Within DFT (r2SCAN), Ni2CaSi2 (space group I4/mmm) is found to have a total magnetic moment per atom of 0.00 μB/atom.

Within DFT (PBEsol), Mn3Si (space group Pm-3n) (remark: the magnetic order is undecided) is found to have a total magnetic moment per atom of 0.00 μB/atom.

Ti4RhN3 (space group R-3m) was studied in DFT (r2SCAN), where its total magnetic moment per atom equals 0.00 μB/atom.

Within r2SCAN+rVV10, Bi3GdO6 (space group P2/c) is found to have a total magnetic moment per atom of 0.00 μB/atom.